Within r²SCAN+rVV10, t-phase HfO2 (P42/nmc) doped with 12.5% V (cation-site basis) and 6.25% N (anion-site basis) (unstressed, disorder represented by a single Hf28V4O60N4 quasirandom cell) (remark: the tetragonal cell is distorted, and is tetragonal only on average) is found to have an effective coordination number of V of 4.1, a mean bond length of V of 1.803 Å, an effective coordination number of Hf of 6.3, a mean bond length of Hf of 2.120 Å, an effective coordination number of O of 3.1 and a mean bond length of O of 2.085 Å. Within r²SCAN+rVV10, V-substituted orthorhombic Pca2_1 Hf0.5Zr0.5O2 (V on 12.5% of cation sites) compensated by vacancies on 3.12% of cation sites (unstressed, disorder represented by a single Zr14Hf13V4O64 quasirandom cell) is found to have an effective coordination number of V of 4.2, a mean bond length of V of 1.792 Å, an effective coordination number of Hf of 6.3, a mean bond length of Hf of 2.112 Å, an effective coordination number of Zr of 6.2 and a mean bond length of Zr of 2.118 Å. Within r²SCAN+rVV10, Pbca ZrO2 doped with V on 12.5% of cation sites, charge-compensated by vacancies on 3.12% of cation sites (unstressed, disorder represented by a single Zr27V4O64 quasirandom cell) is found to have an effective coordination number of V of 3.9, a mean bond length of V of 1.801 Å, an effective coordination number of Zr of 6.7, a mean bond length of Zr of 2.140 Å, an effective coordination number of O of 3.0 and a mean bond length of O of 2.074 Å. Pbca HfO2 doped with V on 12.5% of cation sites, charge-compensated by vacancies on 3.12% of cation sites (unstressed, disorder represented by a single Hf27V4O64 quasirandom cell) was studied in r²SCAN+rVV10, where its effective coordination number of V equals 4.1, its mean bond length of V equals 1.819 Å, its effective coordination number of Hf equals 6.7, its mean bond length of Hf equals 2.125 Å, its effective coordination number of O equals 3.1 and its mean bond length of O equals 2.066 Å. monoclinic (P21/c) HfO2 with V on 6.25% of cation sites and N on 3.12% of anion sites (unstressed, disorder represented by a single Hf30V2O62N2 quasirandom cell) was studied in r²SCAN+rVV10, where its effective coordination number of V equals 3.1, its mean bond length of V equals 1.771 Å, its effective coordination number of Hf equals 6.7, its mean bond length of Hf equals 2.125 Å, its effective coordination number of O equals 3.4 and its mean bond length of O equals 2.117 Å.